Calculated properties

Neutral interstitial nitrogen in Ta2Ge in I4/mcm (supercell size: 24 atoms) was studied in HISS, where its electronic DOS in a window of about ±0.4 eV centered on the Fermi energy equals 0.415 states/eV per atom.
Co5FeMn in P2/m was studied in HSE06 hybrid DFT, where its electronic DOS in a window of about ±0.4 eV centered on the Fermi energy equals 0.319 states/eV per atom, its spin polarisation in the vicinity of the Fermi level equals -34.94 % and its highest spin magnetic moment among all atomic sites equals 3.469 μB.
IrMoNbZr in F-43m was studied in vdW-DF3-opt2, where its electronic DOS in a window of about ±0.4 eV centered on the Fermi energy equals 0.512 states/eV per atom, its G_VRH equals 94.67 GPa, its VRH-averaged elastic modulus E equals 248.0 GPa, its stiffness matrix element C11 equals 380.9 GPa, its stiffness matrix element C12 equals 136.0 GPa and its stiffness matrix element C44 equals 79.62 GPa.
A neutral scandium vacancy (12-fold site) in Pd2Sc2Ge3 in P21/m (supercell size: 28 atoms) was studied in DFT (PBEsol), where its electronic DOS in a window of about ±0.4 eV centered on the Fermi energy equals 0.463 states/eV per atom.
MoCs2Br6 in Fm-3m was studied in r²SCAN+D3(BJ), where its electronic DOS in a window of about ±0.4 eV centered on the Fermi energy equals 0.421 states/eV per atom, its spin polarisation in the vicinity of the Fermi level equals 99.88 % and its highest spin magnetic moment among all atomic sites equals 1.702 μB.
A neutral silicon-on-titanium antisite (site 1 of 2) in VTi2Si3 in Amm2 (supercell size: 36 atoms) was studied in HSE06 hybrid DFT, where its electronic DOS in a window of about ±0.4 eV centered on the Fermi energy equals 0.357 states/eV per atom.
Within MGGAC, WNb5C2N4 in P3m1 is found to have an electronic DOS in a window of about ±0.4 eV centered on the Fermi energy of 0.276 states/eV per atom.
Pt2YGe in P63/mmc was studied in r²SCAN+SOC, where its electronic DOS in a window of about ±0.4 eV centered on the Fermi energy equals 0.376 states/eV per atom.
Within DFT-LDA, Ni2Ta in Fmmm is found to have an electronic DOS in a window of about ±0.4 eV centered on the Fermi energy of 0.504 states/eV per atom.
W6V5Ta in Immm was studied in TM, where its electronic DOS in a window of about ±0.4 eV centered on the Fermi energy equals 0.872 states/eV per atom.
Within r²SCAN+rVV10, a neutral tellurium-on-indium antisite in InNi2Te in Pbcm (supercell size: 32 atoms) is found to have an electronic DOS in a window of about ±0.4 eV centered on the Fermi energy of 0.538 states/eV per atom.
Within DFT (PBEsol), zinc at the nickel position (next to 4 Al and 8 Ni) in AlNi6Zr in P4/mmm (1 in every 24 substituted) is found to have an electronic DOS in a window of about ±0.4 eV centered on the Fermi energy of 0.498 states/eV per atom.